F$_{2}$MnO$_{6}$S$_{2}$ (space group No. 147), 2D slab, 3-layer
functional: r2SCAN+D3(BJ)
calculated E$_{gap}$: 4.2 eV

In$_{2}$NP (space group No. 25), neutral $\mathrm{V_{In}}$ (next to 4 P), supercell size: 24 atoms, reference: pure elements
functional: DFT-PBEsol
ΔE$_{f}$: 1.8 eV

NTiV$_{2}$ (space group No. 129), neutral $\mathrm{v_{N}}$, periodic cell with 32 atoms
functional: MS-B86bl
density of states within about 0.4 eV of the Fermi energy: 0.885 states/eV per atom

Y2Sc5N7 (space group C2/m), (001) surface, 14.3 Å film
functional: DFT (LDA)
IP: 4.2 eV

BTi (space group No. 63)
functional: DFT (LDA)
density of states within about 0.2 eV of the Fermi energy: 0.557 states/eV per atom
⟨v$_{F}$⟩: 3.587 10⁵ m/s

Co$_{5}$CuNi$_{6}$ (space group No. 65), $\mathrm{Ga_{Co}}$ (site 2 of 3), site fraction 1/15
functional: HSEsol
largest local spin magnetic moment μ$_{spin}$: 2.291 μB

Ta5W2 (space group R-3m), (0001) surface, 6.5 Å film
functional: HISS
calculated E$_{gap}$: 0.0 eV

Ta3Mo4 (space group R-3m), (0001) surface, 13.0 Å film
functional: SCAN+rVV10
remark: doubtful: it includes the strain energy of another functional's geometry
surface energy per unit area: 3.8 J/m²

Ru3Co2RhAl6 (space group Cmmm)
functional: AM05
mean atomic volume: 13 Å³/atom

CuGaTe$_{2}$ (space group No. 156), $\mathrm{I_{Te}}$ (next to 3 Cu and 1 Ga), site fraction 1/18
functional: DFT-HSE06
remark: doubtful: it includes the strain energy of another functional's geometry
substitution energy E$_{sub}$: 0.4 eV

Sr2Pd4As3 (space group I-4m2), (100) surface, 4.3 Å film
functional: r2SCAN+D3(BJ)-ATM
work function: 3.8 eV

fluorite O$_{2}$Pa, $\mathrm{Nb_{Pa}}$, site fraction 1/8
functional: DFT-HSE06
substitution energy E$_{sub}$: 4.0 eV